ordered ZrTe$_{0.75}$Se$_{0.25}$ [C2, No. 5] by optB86b-vdW (remark: doubtful: it includes the strain energy of another functional's geometry) => formation energy -1.02 eV/atom
Hf$_2$MnPd [Fm$\bar{3}$m, No. 225] by r2SCAN => formation energy -0.27 eV/atom
V$_5$Si [R$\bar{3}$m, No. 166] by PBEsol => formation energy -0.18 eV/atom
ZrMo$_3$S$_6$Te$_2$ [P3m1, No. 156] by r²SCAN+D3(BJ) => formation energy -0.95 eV/atom
YScNb2O8 [I-4] by r2SCAN => formation energy -3.39 eV/atom
PbCd2SeTe2 [Cm] by LDA => formation energy -0.29 eV/atom
Pb7Si [R3m] by LDA => formation energy 0.28 eV/atom
Zn5S3Se2 [R3m] by PBEsol => formation energy -0.75 eV/atom
CdAlInGeSbAs3 [P1] by WC (remark: doubtful: it includes the strain energy of another functional's geometry) => formation energy -0.13 eV/atom
Cs$_5$AuO$_2$Te [P4/mmm, No. 123] by GAM => formation energy -0.88 eV/atom
LaRhBN [P4/nmm, No. 129] by r2SCAN => formation energy -1.25 eV/atom
LiClF$_2$ [C2/m, No. 12] by r2SCAN => formation energy -1.73 eV/atom
SrTaIr$_2$Al [I$\bar{4}$m2, No. 119] by LAK => formation energy -0.76 eV/atom
BaScGaTe$_4$ [P$\bar{4}$2m, No. 111] by LAK (remark: doubtful: it includes the strain energy of another functional's geometry) => formation energy -1.14 eV/atom
Mg$_4$LaY [F$\bar{4}$3m, No. 216] by PBEsol => formation energy -0.09 eV/atom
CoPt$_2$ [Immm, No. 71] by LDA (remark: doubtful: it includes the strain energy of another functional's geometry) => formation energy 0.00 eV/atom